Task: estimate the HSE06 on r2SCAN geometries result for an O atom (bonded to 3 In; 3.33 Å from the defect) at interstitial H (charge -1; as H on metal; nearest metals In at 1.8 Å, In at 1.9 Å, Zn at 2.2 Å, Zn at 3.5 Å and In at 3.5 Å) in a-InZnO (In:Zn = 5:1) (remark: such values missed their lab check; a learned potential made the glass; usually not the lowest form at this charge).
Answer: ¹⁷O NMR quadrupolar coupling parameter C_Q 5.85 MHz

Task: estimate the DFT-r2SCAN result for an O atom (bonded to 2 In and 2 Zn; to 2 In and 1 Zn without the defect; 3.83 Å from the defect) at interstitial H (charge +1; as a hydroxyl; nearest metals Zn at 2.3 Å, Zn at 2.4 Å, Zn at 2.5 Å, Zn at 2.8 Å and In at 3.3 Å) in a-InZnO (In:Zn = 1:3) (remark: such values missed their lab check; a learned potential made the glass; includes a lasting rearrangement of the glass; the sign means little, as η is near 1).
Answer: ¹⁷O NMR quadrupolar coupling parameter C_Q -2.83 MHz and ηQ 0.96

Task: estimate the DFT-r2SCAN result for an O atom (bonded to 3 In; 3.68 Å from the defect) at interstitial H (charge +1; as a hydroxyl; nearest metals Zn at 2.3 Å, In at 2.6 Å, In at 2.7 Å, In at 2.8 Å and In at 3.0 Å) in a-InZnO (In:Zn = 2:1) (remark: such values missed their lab check; a learned potential made the glass).
Answer: ¹⁷O NMR quadrupolar coupling parameter C_Q 3.52 MHz and ηQ 0.61

Q: What does LAK on r2SCAN geometries give for an O atom (bonded to 2 In, 1 Ga and 1 Zn; 3.27 Å from the defect) at an O vacancy (charge 0; the missing O was bonded to 2 In and 1 Ga; nearest metals Ga at 1.4 Å, In at 2.0 Å, In at 2.0 Å, Ga at 3.1 Å and Zn at 3.1 Å) in amorphous InGaZnO4 of low density (4.75 g/cm³) (remark: such values missed their lab check; a learned potential made the glass)?
A: The ¹⁷O NMR quadrupolar coupling parameter C_Q is 3.87 MHz.